Calculations on Pd2Cu3 (space group C2/m) with r²SCAN yield a mean Bader effective charge QB of Pd of -0.28 e and a mean Bader effective charge QB of Cu of 0.19 e.

With r²SCAN, we obtain for Ca3PdSn5 (space group P-62m) an average QTAIM atomic volume of Ca of 15.0 Å³, an average QTAIM atomic volume of Pd of 24.0 Å³ and an average QTAIM atomic volume of Sn of 33.2 Å³.

Calculations on CoVSrP2 (space group I-4m2) with r²SCAN yield an average volume per atom of 17.9 Å^3/atom.

With HSE, we obtain for NbAlCl8 (space group Cmcm) a computed minimum vertical gap between the valence and conduction bands of 3.29 eV and a computed band gap with SOC of 3.25 eV.

With r²SCAN, we obtain for AuPd2Ca (space group R-3m) a mean Bader effective charge QB of Ca of 1.44 e, a mean Bader effective charge QB of Pd of -0.44 e and a mean Bader effective charge QB of Au of -0.55 e.

Calculations on BiYCaSrO6 (space group P-1) with r²SCAN yield an elastic constant C24 of 2.4 GPa, an elastic constant C25 of 5.8 GPa, an elastic constant C26 of 2.9 GPa, an elastic constant C34 of 3.2 GPa, an elastic constant C35 of -6.7 GPa and an elastic constant C36 of 2.2 GPa.

Calculations on MoW11O36 (space group Pmmm) with r²SCAN yield a formation energy per atom of -2.24 eV/atom.

Calculations on LaCa (space group Pmmn) with r²SCAN yield a Ca 3d partial density of states at the Fermi level per eV per Ca atom of 0.37, a La 5d partial density of states at the Fermi level per eV per La atom of 0.98 and a La 4f partial density of states at the Fermi level per eV per La atom of 0.074.

Calculations on PuRb2I4Cl2 (space group C2/m) with r2SCAN+U yield an average QTAIM atomic volume of Rb of 31.9 Å³, an average QTAIM atomic volume of Pu of 19.9 Å³, an average QTAIM atomic volume of I of 52.7 Å³ and an average QTAIM atomic volume of Cl of 35.7 Å³.

Calculations on Be2Rh2Li (space group P4/mbm) with r²SCAN yield a nearest-neighbour Be–Be distance of 2.17 Å, a minimum Rh–Be interatomic distance of 2.29 Å and a minimum Li–Be interatomic distance of 2.40 Å.

With r²SCAN, we obtain for SnNi2Y (space group Fm-3m) a computed band gap with SOC of 0.00 eV.

Calculations on AuCs4IBr2 (space group P2/m) with r2SCAN+rVV10 yield a number of electrons in occupied 4p states per Br atom of 5.8 and an occupied Br 4p band center relative to the valence band maximum of -1.39 eV.

Calculations on FeRb3Se4 (space group C2) with r2SCAN+rVV10 yield an average volume per atom of 32.8 Å^3/atom.

With r2SCAN+rVV10 shifted to the HSE06 gap, we obtain for GaCsI4 (space group I-4) a RI (long-wavelength limit) of 1.99, an ε∞ of 3.94, a real refractive index (589 nm) of 2.06, an optical anisotropy Δn in the long-wavelength limit of 0.022, a birefringence (λ = 589 nm) of 0.024 and a νd of 18.

Calculations on recoil-free γ-ray resonance absorption by osmium-189 in Zn5OsSc6 (space group Cmmm) with r²SCAN yield an isomer shift δ at the Os site referred to the iridium-189 source of -1.52 mm/s.

With r²SCAN, we obtain for In6PdMg5 (space group Immm) a CIE 1976 lightness of 91, a CIE 1976 a* coordinate of -3, a b* coordinate in CIELAB colour space of -2 and a CIELAB chroma C* of 3.

With r²SCAN, we obtain for Ta2Nb3Ru2 (space group C2/m) a 400–700 nm absorption cross section per volume of a sphere in water in the small-particle limit of 10 μm²/μm³ and a 700–1350 nm absorption cross section per volume of a sphere in water in the small-particle limit of 3.3 μm²/μm³.

With r2SCAN+rVV10, we obtain for K3AcNp2S6 (space group C2/m) an electron DOS effective mass of 0.68 m_0, a 300 K effective density of conduction-band states NC of 1.4e+19 cm^-3, an energy separation to the next conduction band of the same spin of 0.42 eV, a separation between Ec↑ and Ec↓ of 0.34 eV, a hole effective mass mp* of 1.8 m_0 and a DOS effective mass m*_DOS (holes) of 1.9 m_0.

With r2SCAN+rVV10, we obtain for ordered Mg0.8Zn0.2Se (space group R3m) a conduction-band effective mass parallel to the ab plane of 0.17 m_0 and an electron effective mass along c of 0.36 m_0.

With r²SCAN, we obtain for Mg3Zn7Al2 (space group R-3m) an imaginary part of the dielectric constant due to interband transitions at 0.5 eV of 110, an imaginary part of the dielectric constant due to interband transitions at 0.75 eV of 93, an imaginary part of the dielectric constant due to interband transitions at 1 eV of 95, an imaginary part of the dielectric constant due to interband transitions at 1.25 eV of 72, an imaginary part of the dielectric constant due to interband transitions at 1.5 eV of 53 and an imaginary part of the dielectric constant due to interband transitions at 2 eV of 28.

With r²SCAN, we obtain for Al4CuIr3Y2 (space group P-4m2) a minimum Cu–Al interatomic distance of 2.44 Å, a minimum Ir–Al interatomic distance of 2.44 Å and a minimum Y–Ir interatomic distance of 3.11 Å.

Calculations on CaMg14CrO16 (space group Pmmm) with r2SCAN+U yield a formation energy per atom of -2.93 eV/atom.

Calculations on Zn9Rh4Ti11 (space group Cmmm) with r²SCAN yield a μ_0M_s of 0.087 T and a degree of spin polarisation at the Fermi energy of -3 %.

Calculations on Ce2Ir7 (space group R-3m) with r²SCAN yield a G-modulus of 85.3 GPa, an E of 228 GPa, a Poisson's ratio σ of 0.34, a crystal density of 17 g/cc, a K of 234 GPa and an AU of 0.55.